According to revPBE, CoNiAl$_2$(010) in Pmc2$_1$, no. 26 (4.9 Å thick film) has a vacuum work function of 3.48 eV.
According to r2SCAN meta-GGA, HfSnO$_4$(100) in Cmmm, no. 65 (10.1 Å thick film) has an average nearest-neighbour interatomic distance of 2.016 Å, a film thickness (nucleus to nucleus) of 9.314 Å and a minimum interatomic distance of 1.957 Å.
At the LAK level, P substituting for Ge in SnGe in R-3m (12.5% P) shows a DOS near E$_F$ (about ±0.4 eV) of 0.159 states/eV per atom.
At the PET-OMat-S (machine-learned potential) level, Ga2Al2As3P in Fmm2 shows a transverse elastic wave velocity in the polycrystal of 3.183 km s⁻¹ and a Θ$_D$ (elastic) of 370.1 K.
According to DFT (PBEsol), Zr3InCN3 in P4/mmm has a volume per atom of 12.3 Å³ per atom.
According to r2SCAN+D3(BJ), the point defect P$_{Se}$ (next to 2 Hf and 1 Pt) in HfPtS$_2$Se$_2$ in Pm, no. 6 (substituted fraction x = 1/8) has an energy of substitution of 1.94 eV.
According to r2SCAN meta-GGA, Hf$_2$TiN$_3$(100) in C2/m, no. 12 (6.6 Å thick film) (remark: doubtful: it includes the strain energy of another functional's geometry) has a surface formation energy of 1.76 J m-2.
At the MACE-MPA-0 (machine-learned potential) level, Sn$_3$Ge$_3$P$_2$N$_6$ in P$\bar{6}$, no. 174 shows a ΔH$_f$ of 0.19 eV atom⁻¹.
According to revPBE, PtGe$_2$(010) in Pnnm, no. 58 (12.4 Å thick film) (remark: doubtful: it includes the strain energy of another functional's geometry) has a surface formation energy of 1.08 J m-2.
At the DFT (PBEsol) level, HfTi$_3$N$_2$(010) in Amm2, no. 38 (6.9 Å thick film) shows a surface formation energy of 2.42 J m-2.
At the DFT-LDA level, an isolated sheet of hexagonal GaS (1 ML) shows a cleaving energy of 0.17 J m-2.
According to DFT (PBE), Ga2Al2N3P in Pmm2 has a DOS near E$_F$ (about ±0.4 eV) of 0.041 states/eV per atom.